B1 ZnO; M08-SO; theoretical largest gap near E<sub>F</sub> 6.042 eV; theoretical gap between the highest occupied and lowest unoccupied levels 6.042 eV; vs experimental value: ZnO (hexagonal, P63mc): band gap = 3.35 eV
Ga<sub>6</sub>In<sub>2</sub>Se<sub>7</sub>S [P3m1], neutral missing selenium atom (site 6 of 7), 48-atom simulation cell; DFT (LDA); theoretical largest gap near E<sub>F</sub> 0.285 eV; theoretical gap between the highest occupied and lowest unoccupied levels 0.285 eV
PdK<sub>2</sub>S<sub>2</sub> [Immm], gallium at the palladium position, site fraction 1/7; DFT-r2SCAN; theoretical largest gap near E<sub>F</sub> 1.290 eV; theoretical gap between the highest occupied and lowest unoccupied levels 0.000 eV
HCrO<sub>2</sub> [Cc], neutral missing chromium atom, 32-atom simulation cell; DSH; theoretical largest gap near E<sub>F</sub> 2.506 eV; theoretical gap between the highest occupied and lowest unoccupied levels 1.344 eV; total magnetization of the cell 2 Bohr magnetons; maximum local spin moment 2.620 Bohr magnetons; vs experimental value: HCrO2 (phase not stated): optical gap = 3.0 eV (n-type inner layer of passive film on Cr, pH 8.5 buffer, photocurrent spectroscopy)